When PbMg2ZrO6 (lead magnesium zirconium oxide) (R3, no. 146) is calculated with r2SCAN, the density is 6.18 g/cm³, the energy above competing phases is 68 meV/atom and the cohesive energy is 5.44 eV/atom.